Calculated properties

According to RPBE on rescaled rev-vdW-DF2 geometries, Mg in place of one Al atom in the top plane of the Al-terminated NiAl(100) surface (remark: the same calculation in rev-vdW-DF2 missed its lab check on pure metals) has a segregation energy relative to the equivalent site 5.7 Å below the surface (negative if this site is favored) of -1.17 eV.
According to PBEsol on r2SCAN geometries, Mn_Zr at the (111) CTB with a cation twin plane in cubic zirconium nitride (space group Fm-3m, no. 225) (remark: not checked against measurements; the reference site may not be converged) has an E_seg at the site nearest the fault plane, negative for binding of 0.318 eV and a segregation energy at the lowest-energy site near the fault (negative = bound) of -0.008 eV.